Computed values

## hexagonal CoNiCu2 (space group P-6m2), double counting: fixed, bands: pbesol, kelvin: 600
PBEsol+DMFT at 600 K with a fixed double counting results
relative change in resistivity for a tenfold reduction in the assumed scattering rate: 42 %
paramagnetic-state electron thermal conductivity at 600 K from dynamical mean-field theory: 34.3 W/(m·K)

## trigonal HgGe3Si4As2 (space group P-3m1)
r2SCAN+rVV10 results
mean atomic volume: 23.2 Å³/atom

## trigonal SnGe2O6 (space group P-31m), (11-20) face
r²SCAN results
surface energy σ: 1.52 J/m^2

## Cs2Cu2GeSe4 (space group Ibam), (110) surface
r²SCAN results
surface energy σ: 0.17 J/m^2

## tetragonal GeTe2 (space group I4_1/acd), (101) face
r²SCAN results
remark: perhaps lowered by a distortion
surface energy σ: 0.22 J/m^2

## trigonal Bi2MgSnS5 (space group P3m1)
r²SCAN results
E_form: -0.65 eV per atom

## half-Heusler TaCoSb
G₀W₀@r2SCAN results
inelastic lifetime τ of 2 eV electrons in the G0W0 approximation: 2.6 fs
λ_IMFP of electrons at an energy of 2 eV (G0W0): 1.6 nm
λ_IMFP of electrons at an energy of 5 eV (G0W0): 1.2 nm
G0W0 hole lifetime at 2 eV: 11.8 fs
G0W0 hole inelastic mean free path at 2 eV: 2.4 nm

## orthorhombic Rh2Ir (space group Immm)
r²SCAN results
mean atomic volume: 13.9 Å³/atom

## tetragonal MgIn2SiP4 (space group I-42m)
r²SCAN results
rigidity modulus: 36 GPa
Young's modulus of elasticity: 94 GPa

## cubic MgZn7O8 (space group F-43m)
r²SCAN results
energy of the next band above the CBM at the same k-point, relative to the CBM: 4.40 eV
minimum VB1–VB2 splitting over states near the VBM: 0.00 eV
effective hole mass mh* along the direction of smallest mass: 1.71 m₀
largest principal effective mass of holes: 1.71 m₀
splitting between the spin-up and spin-down valence band maxima: 0.00 eV
separation ΔE between the top valence band and the next lower band at the hole band edge: 0.00 eV

## orthorhombic BaMg(TeO3)2 (space group Pnma)
r²SCAN results
magnetic moment per atom: 0.00 μB per atom

## triclinic Ca2Bi2O5 (space group P-1)
MPB, on r2SCAN with the gap of HSE06 results
short-wavelength limit of anomalous group-velocity dispersion in a waveguide: 746 nm